r2SCAN predicts that NaBiZn₂F₈ in Cmmm has a distance to the next valence band of 0.86 eV. r2SCAN predicts that FePd9Ag2 in P4/mmm has a magnetic moment of 0.47 μB/atom. r2SCAN gives Pd4Cu3Ga2 in P-3m1 an interband ε2 (3 eV) of 7.1 and an interband ε2 (5 eV) of 6.5. r2SCAN predicts that Mn₂Fe₃Ga₃ in Pmmm has a site moments (Mn) of 3.15 μB. r2SCAN+rVV10 predicts that C2H2Cl2Cu2N3 in Pnna has a hole mass (along b) of 1.6 m_e, a hole mass (along c) of 8.1 m_e and a hole mass (along a) of 10 m_e. r2SCAN gives SrAg₆In₂ in P4/mmm a nearest neighbours (Ag–In) of 2.77 Å, a nearest neighbours (Ag–Ag) of 2.84 Å and a nearest neighbours (Sr–In) of 3.60 Å. r2SCAN+U+rVV10 gives Cs3W2Cl9 in P63/mmc a magnetic moment of 0.00 μB/atom. r2SCAN gives monoclinic RbH₂PO₄ in P2₁/c a r2SCAN gap without the coupling of 5.99 eV. r2SCAN+rVV10 predicts that Sr5Bi2Te2S6 in P-3m1 has an elastic constant (C11) of 88.5 GPa, an elastic constant (C12) of 23.5 GPa, an elastic constant (C13) of 24.5 GPa, an elastic constant (C33) of 52.7 GPa, an elastic constant (C44) of 24.6 GPa and an elastic constant (C14) of 9.4 GPa. r2SCAN+rVV10 predicts that MgCdTe₂ in P3m1 has a field gradient Vzz (Mg) of 1.37 ×10²¹ V/m², a field gradient's asymmetry (Mg) of 0.00, a quadrupole coupling size (Mg) of 6.60 MHz, a highest NQR line (Mg) of 1.98 MHz, a field gradient Vzz (Cd) of -6.44 ×10²¹ V/m² and a field gradient's asymmetry (Cd) of 0.00. r2SCAN+rVV10 predicts that AgPuH2Cl8 in P-1 has an effective density of valence states at 300 K of 6.6e+20 per cm³, a distance to the next valence band of its spin of 0.00 eV and a distance to the valence top of the other spin of 0.03 eV. r2SCAN predicts that NaInF₃ in C2/m has an electron effective mass of 0.62 m_e.